Ca4O5Pd in No. 87 (non-spin-polarized) was studied in r²SCAN+rVV10, where its density equals 4.41 g/cm³, its cohesive energy equals 5.39 eV/atom and its states at Fermi level equals 0.973 per eV per atom.

BCrGa in No. 63 was studied in r2SCAN, where its density equals 7.17 g/cm³, its energy above competing phases equals 140 meV/atom, its cohesive energy equals 4.32 eV/atom and its states at Fermi level equals 0.29 per eV per atom.

CdLiRhSn in No. 216 was studied in r²SCAN+rVV10, where its density equals 8.59 g/cm³, its energy above competing phases equals 2 meV/atom, its cohesive energy equals 3.48 eV/atom and its states at Fermi level equals 0.36 per eV per atom.

Within r2SCAN, LiO16Pt14Tc in No. 2 is found to have a density of 12.59 g/cm³, an energy above competing phases of 154 meV/atom and a cohesive energy of 4.68 eV/atom.

Al4CrGa2O24SiV4 in No. 1 was studied in r2SCAN, where its density equals 3.56 g/cm³, its energy above competing phases equals 26 meV/atom and its cohesive energy equals 5.81 eV/atom.

YRu2Zn20 in Fd-3m was studied in r2SCAN, where its density equals 7.64 g/cm³, its energy above competing phases equals 8 meV/atom, its cohesive energy equals 2.21 eV/atom and its states at Fermi level equals 0.30 per eV per atom.

Er6Pd2Pt in No. 189 was studied in BEEF-vdW, where its density equals 10.46 g/cm³ and its states at Fermi level equals 1.07 per eV per atom.

Within r2SCAN, H4LiY in No. 112 is found to have a density of 2.52 g/cm³, an energy above competing phases of 97 meV/atom and a cohesive energy of 3.04 eV/atom.

Within r²SCAN+rVV10, Na3Zn4InF12 in R3 is found to have a density of 4.62 g/cm³ and a cohesive energy of 3.83 eV/atom.

Within r²SCAN+rVV10, AlCuRb2Te4Zn in No. 23 is found to have a density of 4.95 g/cm³ and a cohesive energy of 3.14 eV/atom.

Within r2SCAN, As36Co10Fe2K3 in No. 2 is found to have a density of 6.83 g/cm³, an energy above competing phases of 22 meV/atom, a cohesive energy of 3.48 eV/atom and a states at Fermi level of 0.21 per eV per atom.

LuPtB3 in Cmcm was studied in r2SCAN, where its density equals 12.45 g/cm³, its energy above competing phases equals 184 meV/atom, its cohesive energy equals 6.24 eV/atom and its states at Fermi level equals 0.10 per eV per atom.

Within r²SCAN+rVV10, AuCs2F in No. 62 is found to have a density of 5.85 g/cm³, an energy above competing phases of 62 meV/atom and a cohesive energy of 3.12 eV/atom.

HMo5TaTe8 in No. 144 was studied in r2SCAN, where its density equals 7.46 g/cm³, its energy above competing phases equals 28 meV/atom, its cohesive energy equals 4.08 eV/atom and its states at Fermi level equals 0.42 per eV per atom.

Within PBEsol, PdHf2Te2 in I4/mmm is found to have a density of 11.07 g/cm³, an energy above competing phases of 169 meV/atom and a states at Fermi level of 0.75 per eV per atom.

Na3O5W in No. 14 was studied in r²SCAN+U, where its density equals 4.03 g/cm³ and its energy above competing phases equals 137 meV/atom.

Hf2Pd4Pt9 in Cmmm was studied in r2SCAN, where its density equals 17.96 g/cm³, its cohesive energy equals 5.95 eV/atom and its states at Fermi level equals 0.961 per eV per atom.

Ge4Zr5 in No. 146 was studied in r2SCAN, where its density equals 6.77 g/cm³, its energy above competing phases equals 138 meV/atom, its cohesive energy equals 5.67 eV/atom and its states at Fermi level equals 0.64 per eV per atom.

Au2N4Zr5 in No. 164 was studied in r2SCAN, where its density equals 9.58 g/cm³, its energy above competing phases equals 98 meV/atom, its cohesive energy equals 6.45 eV/atom and its states at Fermi level equals 0.44 per eV per atom.

Cu2NdO7Sr2 in No. 139 was studied in r2SCAN, where its density equals 6.39 g/cm³ and its states at Fermi level equals 0.165 per eV per atom.

Within r²SCAN+rVV10, Br2Cl4CsKPbSn in No. 2 is found to have a density of 3.92 g/cm³ and a cohesive energy of 3.26 eV/atom.

Within r²SCAN+U, K2Cu4O(SO4)4 in P-421c is found to have a density of 2.86 g/cm³ and an energy above competing phases of 23 meV/atom.

Within r2SCAN, N3TiW2 in No. 155 is found to have a density of 12.81 g/cm³, an energy above competing phases of 56 meV/atom, a cohesive energy of 6.74 eV/atom and a states at Fermi level of 0.37 per eV per atom.

Within PBE0, Li15MnNO7 in No. 6 is found to have a density of 2.42 g/cm³ and an energy above competing phases of 149 meV/atom.

Within r²SCAN+U, GaGdO5Ti in No. 55 is found to have a density of 6.37 g/cm³ and an energy above competing phases of -4 meV/atom.

Within r2SCAN, Al2Os in No. 180 is found to have a density of 9.76 g/cm³ and a cohesive energy of 5.71 eV/atom.

Within r2SCAN, Hf3Ti3OsBi2 in P-62m is found to have a density of 11.63 g/cm³, an energy above competing phases of 46 meV/atom, a cohesive energy of 5.38 eV/atom and a states at Fermi level of 0.58 per eV per atom.

Within r²SCAN+rVV10, Pd3S2Se6 in No. 148 is found to have a density of 6.43 g/cm³, an energy above competing phases of 23 meV/atom, a cohesive energy of 3.49 eV/atom and a states at Fermi level of 0.38 per eV per atom.

Al7N6O2Rb in No. 62 was studied in r²SCAN+rVV10, where its density equals 3.56 g/cm³, its energy above competing phases equals 61 meV/atom and its cohesive energy equals 5.75 eV/atom.

Within r²SCAN+rVV10, F6PaRb in No. 67 is found to have a density of 5.12 g/cm³, an energy above competing phases of -39 meV/atom and a cohesive energy of 5.54 eV/atom.

Nd5GaGe2O13 in P21/m was studied in r2SCAN, where its density equals 6.39 g/cm³ and its energy above competing phases equals 10 meV/atom.

AlBeNaTe3 in No. 15 was studied in r²SCAN+rVV10, where its density equals 4.33 g/cm³, its energy above competing phases equals 25 meV/atom and its cohesive energy equals 3.38 eV/atom.